silicon (100)-(2×1) surface with one OH group and one hydrogen atom per dimer and the groups lined up on one side of the row, band of the Si-H stretch of SiH bonded to three Si (4 modes per cell), 1.2 nm² cell
functional: GGA-PBEsol
intensity-weighted average harmonic wavenumber: 2092 cm-1